Simulation summary

α-quartz SiO2 (space group P3221), S on O's site; HSE (remark: S_O(+2) may not be converged; the host may rearrange around S_O(+2); shallow levels aren't counted); upper limit of the stable charge-state range: 2 e
monoclinic HfO2 (space group P21/c), indium–lutetium defect pair (InHf–LuHf); HSE (remark: the host may rearrange around In_Hf–Lu_Hf(0); shallow levels aren't counted); upper limit of the stable charge-state range: 0 e